Task: estimate the r2SCAN result for a-InZnO_x (In:Zn = 2:1) (remark: a learned potential made the glass).
Answer: electronic dielectric constant ε∞ 4.54 and density 6.48 g/cm³

Task: estimate the r²SCAN on r²SCAN+rVV10 geometries result for amorphous SiO₂ after drying, with 1.4 free OH/nm² and exposed, strained Si centers (remark: one small patch, and a learned potential made the glass; the surface is metastable, as it has a lower form).
Answer: optical dielectric constant ε∞ at the center of a thin slab, perpendicular to the surface 2.3

Task: estimate the r2SCAN result for a-In-Ga-Zn-O with an In:Ga:Zn atomic ratio of 4:2:3 (remark: a learned potential made the glass).
Answer: electronic dielectric constant ε∞ 4.18 and density 6.04 g/cm³

Task: estimate the DD-PBE0 result for amorphous In2O3 (remark: a learned potential made the glass).
Answer: electronic dielectric constant ε∞ 4.11

Q: What does r²SCAN on r²SCAN+rVV10 geometries give for bare Ge(100), with buckled dimers (p(2×2))?
A: The optical dielectric constant ε∞ at the center of a thin slab, perpendicular to the surface is 16.5.

Task: estimate the r²SCAN on r²SCAN+rVV10 geometries result for fluorinated wurtzite ZnO(10-10), with 11.9 F per nm² (remark: the surface is metastable, as it has a lower form).
Answer: optical dielectric constant ε∞ at the center of a thin slab, perpendicular to the surface 4.3

Task: estimate the DD-PBE0 result for a-In-Ga-Zn-O with an In:Ga:Zn atomic ratio of 5:1:3 (remark: a learned potential made the glass).
Answer: electronic dielectric constant ε∞ 3.92

Q: What does r2SCAN give for a-InGaO_x (In:Ga = 1:1) (remark: a learned potential made the glass)?
A: The electronic dielectric constant ε∞ is 3.98 and the density is 6.02 g/cm³.

Task: estimate the r²SCAN on r²SCAN+rVV10 geometries result for fluorinated β-Ga2O3(010), with 2.9 terminal F and 8.7 bridging F per nm² (remark: the surface is metastable, as it has a lower form).
Answer: optical dielectric constant ε∞ at the center of a thin slab, perpendicular to the surface 3.7

Task: estimate the r²SCAN on r²SCAN+rVV10 geometries result for the bare GaSb(110) surface.
Answer: optical dielectric constant ε∞ at the center of a thin slab, perpendicular to the surface 14.8

Task: estimate the r²SCAN on r²SCAN+rVV10 geometries result for hydroxyl-covered m-HfO₂(1̄11) with terminal OH at 2.3/nm², bridging OH at 2.3/nm² and H₂O at 2.3/nm².
Answer: optical dielectric constant ε∞ at the center of a thin slab, perpendicular to the surface 4.5

Q: What does DD-PBE0 give for a-InZnO_x (In:Zn = 1:2) (remark: a learned potential made the glass)?
A: The electronic dielectric constant ε∞ is 4.01.

Task: estimate the DD-PBE0 result for amorphous InGaZnO4 (cooled at 3 K/ps) (remark: a learned potential made the glass).
Answer: electronic dielectric constant ε∞ 3.63

Task: estimate the DD-PBE0 result for a-InGaO_x (In:Ga = 1:5) (remark: a learned potential made the glass).
Answer: electronic dielectric constant ε∞ 3.36

Task: estimate the r²SCAN on r²SCAN+rVV10 geometries result for bare Si(111), with adatoms and rest atoms (2×2) (remark: the real surface's full reconstruction is left out).
Answer: optical dielectric constant ε∞ at the center of a thin slab, perpendicular to the surface 15.2